harmonic transition-state theory on rev-vdW-DF2 gives the reaction (Cp)* → CHCHCHCHCH* on Ir(111) (remark: this method missed its lab check on barriers) a base-10 logarithm of the forward reaction rate constant in s⁻¹ at 200 °C of 1.6, a base-10 logarithm of the forward reaction rate constant in s⁻¹ at 300 °C of 3.7, a base-10 logarithm of the forward reaction rate constant in s⁻¹ at 400 °C of 5.1 and a log10 of the reverse rate constant in s⁻¹ at 300 °C of 4.2.

harmonic transition-state theory on r2SCAN+rVV10//rev-vdW-DF2 predicts that dissociation of adsorbed SiBr₄ into SiBr₃* and Br* on Si-terminated t-WSi₂(112) (tetragonal) (remark: the same calculation in rev-vdW-DF2 missed its lab check on barriers) has a base-10 logarithm of the forward reaction rate constant in s⁻¹ at 200 °C of 8.5, a base-10 logarithm of the forward reaction rate constant in s⁻¹ at 300 °C of 9.4, a base-10 logarithm of the forward reaction rate constant in s⁻¹ at 400 °C of 10.0, a log10(k_rev/s⁻¹) at 300 °C, per site at unit coverages of -7.1 and a log10 of the reactive sticking coefficient at 300 °C of -2.9.